Simulation summary

- interstitial F in amorphous InGaZnO4 of low density (5.24 g/cm³), charge -1, as a fluoride ion, with F bonded to Zn at 2.21 Å, In at 2.22 Å, In at 2.63 Å: r2SCAN (remark: a learned potential made the glass) highest harmonic wavenumber of the defect's atoms, with the host held 290 cm-1, Bader charge of that F -0.81 e
- interstitial fluorine in amorphous indium gallium zinc oxide (In:Ga:Zn = 1:3:6), charge -1, as a fluoride ion, with F bonded to Zn at 2.00 Å, Zn at 2.14 Å, Zn at 2.30 Å: r2SCAN (remark: a learned potential made the glass) highest harmonic wavenumber of the defect's atoms, with the host held 365 cm-1, Bader charge of that F -0.80 e
- one N atom replacing one O atom in amorphous Ga-Zn oxide (Ga:Zn atomic ratio 2:1), charge -1, as a nitride ion, with N bonded to Ga at 1.89 Å, Ga at 1.92 Å, Ga at 2.00 Å, Zn at 2.03 Å: r2SCAN (remark: a learned potential made the glass) highest harmonic wavenumber of the defect's atoms, with the host held 679 cm-1, Bader charge of that N -1.61 e
- O interstitial in amorphous In-Zn-O (In:Zn = 2:1), charge -2, as an oxide ion, with O bonded to Zn at 1.91 Å, In at 2.12 Å, In at 2.13 Å, In at 2.30 Å: r2SCAN (remark: a learned potential made the glass) highest harmonic wavenumber of the defect's atoms, with the host held 646 cm-1, Bader charge of that O -1.28 e
- N on O's site in amorphous In-Ga oxide (In:Ga = 1:5), charge -1, as a nitride ion, with N bonded to Ga at 1.91 Å, Ga at 1.92 Å, Ga at 2.10 Å, In at 2.19 Å: r2SCAN (remark: a learned potential made the glass) highest harmonic wavenumber of the defect's atoms, with the host held 744 cm-1, Bader charge of that N -1.59 e
- substitutional F at the O site in a-InGaZnO with In:Ga:Zn = 1:2:1, charge -1, as a fluoride ion, with two electrons trapped near it, with F bonded to Zn at 1.95 Å, In at 2.16 Å: r2SCAN (remark: a learned potential made the glass; in a larger cell the conduction band may take its electrons) highest harmonic wavenumber of the defect's atoms, with the host held 356 cm-1, Bader charge of that F -0.79 e
- F interstitial in amorphous In-Zn-O (In:Zn = 1:5), charge -1, as a fluoride ion, with F bonded to Zn at 2.10 Å, In at 2.21 Å, In at 2.28 Å: r2SCAN (remark: a learned potential made the glass) highest harmonic wavenumber of the defect's atoms, with the host held 356 cm-1, Bader charge of that F -0.80 e
- interstitial F in amorphous In-Zn oxide (In:Zn = 1:1), charge -1, as a fluoride ion, with F bonded to Zn at 2.00 Å, Zn at 2.11 Å, Zn at 2.27 Å: r2SCAN (remark: a learned potential made the glass) highest harmonic wavenumber of the defect's atoms, with the host held 416 cm-1, Bader charge of that F -0.81 e
- one N atom replacing one O atom in amorphous In-Zn oxide (In:Zn atomic ratio 1:3), charge -1, as a nitride ion, with N bonded to Zn at 1.94 Å, Zn at 1.99 Å, In at 2.19 Å, Zn at 2.21 Å, In at 2.37 Å: r2SCAN (remark: a learned potential made the glass) highest harmonic wavenumber of the defect's atoms, with the host held 589 cm-1, Bader charge of that N -1.52 e
- F at an interstitial site in a-Ga2O3, charge -1, as a fluoride ion, with F bonded to Ga at 1.86 Å, Ga at 2.23 Å: r2SCAN (remark: a learned potential made the glass) highest harmonic wavenumber of the defect's atoms, with the host held 478 cm-1, Bader charge of that F -0.80 e
- one N atom replacing one O atom in amorphous Ga-Zn oxide (Ga:Zn atomic ratio 5:1), charge -1, as a nitride ion, with N bonded to Ga at 1.89 Å, Ga at 1.91 Å, Ga at 1.98 Å, Zn at 2.05 Å: r2SCAN (remark: a learned potential made the glass) highest harmonic wavenumber of the defect's atoms, with the host held 696 cm-1, Bader charge of that N -1.63 e
- substitutional F at the O site in a-InGaZnO with In:Ga:Zn = 2:2:1, charge +1, as a fluoride ion, with F bonded to Ga at 1.86 Å, In at 2.28 Å, In at 2.37 Å: r2SCAN (remark: a learned potential made the glass) highest harmonic wavenumber of the defect's atoms, with the host held 489 cm-1, Bader charge of that F -0.79 e